First-principles data

| Formula | Case | Functional | Remark | Segregation energy from a substitutional site in bulk Rh (negative if bound) [eV] |
|---|---|---|---|---|
| Ru at the Σ5 (001) twist grain boundary in fcc Rh | substituting on the most open Rh site, one solute atom per 0.72 nm² | r2SCAN meta-GGA | this method missed its lab check | 0.28 |